{"formula": "amorphous Al₂O₃ with 7.2×10¹⁴ OH/cm²", "case": "bis(tert-butylimido)bis(dimethylamido)molybdenum adsorbed on a full inhibitor layer of bis(dimethylamino)dimethylsilane (bound by SiMe2(NMe2)2 + H* → SiC4H12N* + C2H7N; 1.8 per nm²), less one molecule per cell,, A = 1.11 nm² per cell", "xc": "HSE06-D3(BJ)//r2SCAN+rVV10", "remark": "not checked against measurements; crowded by its periodic images; it binds more strongly between the inhibitors; one patch of a glass that a learned potential made; the slab has a lower form", "non-dissociative adsorption energy (negative if bound) [eV]": -1.36}
{"formula": "reaction TiCl₃I(g) + e⁻ → TiCl₃(g) + I⁻(g)", "xc": "ωB97M-V//ωB97X-D3(BJ)", "remark": "not checked against measurements; unsure, as CCSD(T) disagrees", "thermochemical threshold at 0 K [eV]": -0.90}
{"formula": "Ru(0001), with a quarter layer of O in hcp hollows (2×2)", "case": "O atom (bonded to H and S; donating an H bond to O) of intact adsorbed MeSO3H, coverage 0.99 per nm²", "xc": "RPBE ΔSCF on r2SCAN+rVV10 geometries", "remark": "its lab check passed, but had no case like this; at best metastable, as a reacted form is lower", "Fermi-referenced O 1s XPS binding energy calibrated to a single measured peak [eV]": 533.02}
{"formula": "bare Cu(111) surface", "case": "surface Cu atom (bonded to 9 Cu, and to Mo of the adsorbate; 0.1 Å above the adsorbate-free surface's top heavy atom) beside the adsorbed product of the step MoO2Cl* → MoO2* + Cl* (earlier: MoO2Cl2 dissociates at its bond to Cl), 1.14 nm⁻² coverage", "xc": "PBEsol ΔSCF on r2SCAN+rVV10 geometries", "remark": "its lab check passed, but had no case like this; the product may have lower forms", "Fermi-referenced Cu 2p3/2 XPS binding energy calibrated to a single measured peak [eV]": 932.50, "ΔEB(Cu 2p3/2) relative to the substrate line [eV]": -0.31}
{"formula": "gas-phase ion-pair formation e⁻ + BCpCl2 → BCpCl⁺ + Cl⁻ + e⁻", "xc": "ωB97M-V//ωB97X-D3(BJ)", "remark": "not checked against measurements", "thermochemical threshold at 0 K [eV]": 6.32}
{"formula": "interstitial O₂ molecule in amorphous In-Ga-Zn oxide (In:Ga:Zn = 1:3:6)", "case": "void-adjacent site, q = 0 geometry: triplet O₂, d(O–Zn) = 2.43 Å, no metal bond on the second O", "xc": "r²SCAN", "remark": "a learned potential made the glass; not checked against measurements, and a related check on crystals missed; one site in one model", "effective correlation energy U [eV]": 0.60}
{"formula": "Al substituting for one Si atom at a depth of 2.5 Å in Si-terminated tetragonal MoSi₂(112)", "xc": "rev-vdW-DF2", "vertical offset of Al above the highest atoms of the clean substrate [angstrom]": -2.48, "Al displacement from the ideal lattice site [angstrom]": 0.04, "d_min(Al–Si) [angstrom]": 2.50, "d_min(Al–Mo) [angstrom]": 2.60, "Bader charge on Al [e]": 1.74, "maximum relaxation distance of any host atom [angstrom]": 0.13}
{"formula": "clean (100)-oriented TiN surface", "case": "reaction Hacac → acac* + H* (by O-H scission, with the H going to the surface's N; Hacac = acetylacetone (enol)), A = 1.16 nm² per cell", "xc": "rev-vdW-DF2//r2SCAN+rVV10", "remark": "r2SCAN+rVV10 missed its lab check on barriers; a structure isn't fully relaxed", "surface reaction barrier starting from the adsorbed state [eV]": 0.78, "transition-state energy relative to the separated reactants [eV]": -0.92}
{"formula": "the gas-phase dissociative electron attachment e⁻ + AlMe2(OCH2CF3) → AlMe(OCH2CF3) + CH3⁻", "xc": "PBE0-D3(BJ)//ωB97X-D3(BJ)", "remark": "not checked against measurements", "thermochemical threshold at 0 K [eV]": 3.48}
{"formula": "rock salt AlN with In on 8.33% of the cation sites", "case": "stress-free, one quasi-random Al44In4N48 cell", "xc": "r2SCAN+rVV10", "average Bader charge per Al atom [e]": 2.54, "average Bader charge per In atom [e]": 1.75, "average Bader charge per N atom [e]": -2.47}
{"formula": "interstitial O at the coincidence interface of C54 TiSi2(001) with bcc Ta(110)", "case": "most stable interstitial site, one solute atom per 1.18 nm², matched at 6:15 surface cells, rotated by 10.7°, Ta strained by 1.6% and 0.2%, with a the shortest axis and c the longest", "xc": "r²SCAN", "remark": "not checked against measurements; an idealized interface, with no sites tried inside the Ta", "segregation energy relative to an interstitial site in bulk TiSi₂ (negative = favourable) [eV]": -2.82}
{"formula": "dissociative ionization of gas-phase MoOFCl by electron impact to give MoOCl⁺ + F + 2e⁻", "xc": "CCSD(T)//ωB97X-D3(BJ)", "remark": "not checked against measurements; some of this molecule's thresholds have a large triples correction", "thermochemical threshold at 0 K [eV]": 13.93}
{"formula": "a-InGaZnO (In:Ga:Zn = 4:2:3)", "case": "In atom (with a share of the trapped electrons; neighbours O at 2.12, 2.15, 2.19, 2.36 and 2.42 Å; nearest metal Zn at 2.78 Å; 4.71 Å from the defect) at interstitial H (charge -1; as a hydroxyl; nearest metals Ga at 2.3 Å, Zn at 2.5 Å, Zn at 2.5 Å, Zn at 2.5 Å and Ga at 2.6 Å)", "xc": "HSE06 on r2SCAN geometries", "remark": "such values missed their lab check, which had only other elements; a learned potential made the glass; it may ionize in a larger cell; metals trap two of the electrons, and in HSE06 such forms are almost never as stable as charge +1; the sign means little, as η is near 1", "C_Q (e²qQ/h) of ¹¹⁵In [MHz]": -114, "electric field gradient asymmetry parameter": 0.88}
{"formula": "Hdmap adsorbed on Al/Ni-terminated NiAl(110)", "case": "Hdmap: 1-dimethylamino-2-propanol", "xc": "detailed balance with unit sticking on r2SCAN+rVV10//rev-vdW-DF2", "remark": "the same calculation in rev-vdW-DF2 missed its lab check on binding energies", "log10 of the rate constant for desorption in s⁻¹ at 200 °C": 5.3, "log10 of the rate constant for desorption in s⁻¹ at 300 °C": 7.4, "log10 of the rate constant for desorption in s⁻¹ at 400 °C": 8.8}
{"formula": "amorphous In-Ga oxide (In:Ga = 1:1)", "case": "O atom (bonded to 2 In and 2 Ga; 3.21 Å from the defect) at an O vacancy (charge 0; the missing O was bonded to 3 In and 1 Ga; nearest metals Ga at 1.8 Å, In at 1.8 Å, In at 2.2 Å, In at 2.5 Å and Ga at 3.3 Å)", "xc": "LAK on r2SCAN geometries", "remark": "such values missed their lab check; a learned potential made the glass", "¹⁷O quadrupolar coupling constant C_Q [MHz]": -1.95}
{"formula": "beta-Si₃N₄", "sg": "P6₃/m", "case": "Si-site Ag, spin-polarized, total moment 3 μB at charge state 0 and 2 μB at charge state -1", "xc": "HSE", "remark": "such values missed their lab check", "emission FWHM at 0 K for electron capture in charge state 0 [eV]": 0.48}
{"formula": "SiO₂(101) surface (α-cristobalite) bearing 4.9 OH/nm² as single silanols", "case": "reaction Hf-O-H* + Zr(NMe2)4 → Hf-O-Zr(NMe2)3* + HNMe2 (next cycle's ligand exchange; following O-H* + HfCl4 → O-HfCl3* + HCl and then O-HfCl3* + H2O → O-HfCl2(OH)* + HCl and then O-HfCl2(OH)* + H2O → O-HfCl(OH)2* + HCl and then O-HfCl(OH)2* + H2O → O-Hf(OH)3* + HCl; the grafted Hf is bonded to one O and one OH of the surface), A = 1.63 nm² per surface cell", "xc": "ωB97M-V//r2SCAN+rVV10", "remark": "r2SCAN+rVV10 missed its lab check on barriers", "barrier height referenced to the adsorbed state [eV]": 0.32, "transition-state energy relative to the separated reactants [eV]": -1.99, "barrier for the back reaction of the adsorbed products [eV]": 1.08, "ΔE‡_overall, largest rise from any state to a subsequent one, desorption step included [eV]": 1.44}
{"formula": "isolated neutral Na–Ga diatomic system", "case": "CM-frame energies, classical scattering off the repulsive wall of the lowest electronic state found", "xc": "scalar-relativistic ωB97M-V", "remark": "not checked against measurements", "elastic momentum-transfer cross section Qm at 100 eV [Å²]": 2.82, "elastic momentum-transfer cross section Qm at 300 eV [Å²]": 1.68, "elastic momentum-transfer cross section Qm at 1000 eV [Å²]": 0.796, "elastic momentum-transfer cross section Qm at 3000 eV [Å²]": 0.363}
{"formula": "bixbyite In₂O₃", "sg": "Ia-3", "case": "In-site Ag, Wyckoff 24d, CN = 6 (O), d_avg = 2.19 Å", "xc": "DD-RSH-CAM", "remark": "less sure for a partly filled d or f shell; the host's gap may be too wide", "(+1/0) thermodynamic transition level above the valence band edge [eV]": 1.60, "donor ionization energy (+1/0) [eV]": 2.07, "acceptor ionization energy (0/-1) [eV]": 2.31, "(0/-1) thermodynamic transition level below the conduction band edge [eV]": 1.37}
{"formula": "reaction CH3C* → CH3* + C* on Si-terminated TiSi(210) (axes b < c < a)", "xc": "r2SCAN+rVV10//rev-vdW-DF2", "remark": "not checked against measurements; the surface itself rearranges", "reaction energy for separately adsorbed reactants and products [eV]": 1.03}
{"formula": "CH₃C(C)CH on Ir(111)", "xc": "rev-vdW-DF2", "remark": "this method missed its lab check", "E_form using CH₄ gas and H₂ gas as references [eV]": 3.22}
{"formula": "wurtzite AlN", "case": "(0001) film at -1% biaxial strain", "xc": "r²SCAN", "remark": "the same calculation in r2SCAN+rVV10 missed its lab check", "kt² [%]": 4.8}
{"formula": "amorphous SiOₓ with x = 1.5 (modelled as Si44O66)", "case": "reaction Si-O + HF → Si-F + H-O of one molecule with one Si-O bond, at one 1.63 Å bond picked as typical, with the attacked Si bonded to 3 O and 1 Si, and the leaving O to 2 Si at an angle of 137° to the bond", "xc": "PBE0-D3(BJ) on r2SCAN+rVV10 geometries", "remark": "the glass is a bond-switching model", "calculated Eg (Γ point, unreacted cell without the molecule) [eV]": 4.65, "calculated cell bandgap at the Γ point with the molecule adjacent, prior to reaction [eV]": 4.77, "calculated zone-centre energy gap of the cell at the reaction's saddle point [eV]": 4.53, "calculated cell bandgap at the Γ point after the reaction [eV]": 4.58}
{"formula": "amorphous In-Ga-O with In:Ga = 1:5", "case": "O atom (bonded to 3 Ga; 3.37 Å from the defect) at an O vacancy holding two H (charge +2; as one H on metal and a hydroxyl; the missing O was bonded to 1 In and 3 Ga; nearest metals Ga at 1.9 Å, Ga at 2.2 Å, Ga at 2.3 Å, In at 2.5 Å and Ga at 3.6 Å)", "xc": "HSE06 on r2SCAN geometries", "remark": "such values missed their lab check; a learned potential made the glass", "¹⁷O quadrupolar coupling constant C_Q [MHz]": 6.08}
{"formula": "F-decorated O vacancy near the interface of amorphous HfO₂ on amorphous InGa₃Zn₂O₈", "case": "in the amorphous HfO₂, 5.8 Å away from interface 1", "xc": "r²SCAN", "remark": "one site in one model; a lower structure may be missing; not checked against measurements", "reaction energy of passivation with F₂ as the atomic reservoir, EF at midgap of amorphous InGa₃Zn₂O₈ (negative if exothermic) [eV]": -3.38, "ΔE of the reaction defect + HF → passivated defect + 1/2 H₂ at EF = midgap of amorphous InGa₃Zn₂O₈ (ΔE < 0 exothermic) [eV]": -0.56}
{"formula": "[CuF(OH)(H₂O)₃] in water", "case": "square pyramidal, doublet", "xc": "ωB97M-V/SMD//B3LYP-D4 with no outer waters", "Cu partial atomic charge (IAO) [e]": 1.45, "partial charge of the coordinated fluorine atom in the intrinsic atomic orbital basis [e]": -0.85, "mean net charge per inner-sphere water molecule in the intrinsic atomic orbital basis [e]": 0.06, "net charge of the coordinated OH group in the intrinsic atomic orbital basis [e]": -0.79, "IAO partial charge of the most positively charged hydrogen atom [e]": 0.432, "spin population on Cu": 0.77}
{"formula": "ordered Hf₀.₅Zr₀.₅O₂", "sg": "P2₁", "case": "Hf-site B, chemically ordered alloy", "xc": "HSE", "remark": "the carriers may be the host's own; a charge may not be stable; not checked against measurements", "highest stable charge state [e]": 3}
{"formula": "amorphous In-Ga-Zn oxide (In:Ga:Zn = 1:1:4)", "case": "O atom (bonded to 1 In and 3 Zn; 2.67 Å from the defect) at an O vacancy (charge +2; the missing O was bonded to 4 Zn; nearest metals Zn at 2.0 Å, Zn at 2.1 Å, Zn at 2.2 Å, Zn at 2.8 Å and Zn at 3.3 Å)", "xc": "r²SCAN", "remark": "such values missed their lab check; a learned potential made the glass", "¹⁷O quadrupolar coupling constant C_Q [MHz]": -1.41, "electric field gradient asymmetry parameter": 0.81}
{"formula": "Ta impurity at the bcc-Mo Σ13(431)[-111] STGB", "case": "one Mo atom replaced by solute per 1.01 nm² of GB, 2.9 Å from the boundary plane", "xc": "r²SCAN", "remark": "this method missed its lab check", "segregation energy relative to a substitutional site in bulk Mo (negative = favorable segregation) [eV]": 0.11}
{"formula": "(111) surface of silicon with every outermost atom terminated by a single hydrogen atom", "case": "etch step (*Si)SiH3 + HF(g) + H2O(g) → *SiH + H2O(g) + SiH3F(g) (HF breaking the last Si-Si back bond, with H2O as the proton's relay), simulation cell of 1.15 nm²", "xc": "transition-state theory on rev-vdW-DF2//r2SCAN+rVV10", "remark": "r2SCAN+rVV10 missed its lab check on barriers", "base-10 logarithm of the first-order rate constant in s⁻¹ for reaction of the adsorbed reactant at 25 °C": -11.6, "base-10 logarithm of the first-order rate constant in s⁻¹ for reaction of the adsorbed reactant at 250 °C": -2.8, "base-10 logarithm of the first-order rate constant in s⁻¹ for reaction of the adsorbed reactant at 600 °C": 1.8}
{"formula": "wurtzite AlN with Ga on 8.33% of the cation sites and La on 8.33% of the cation sites", "case": "stress-free, one quasi-random Al40Ga4La4N48 cell", "xc": "r2SCAN+rVV10", "remark": "not checked against measurements", "a lattice parameter [angstrom]": 3.180, "lattice parameter c [angstrom]": 5.102}
{"formula": "reaction AsF₅(g) + e⁻ → AsF₄(g) + F⁻(g)", "xc": "CCSD(T)//ωB97X-D3(BJ)", "remark": "not checked against measurements", "thermochemical threshold at 0 K [eV]": 1.22}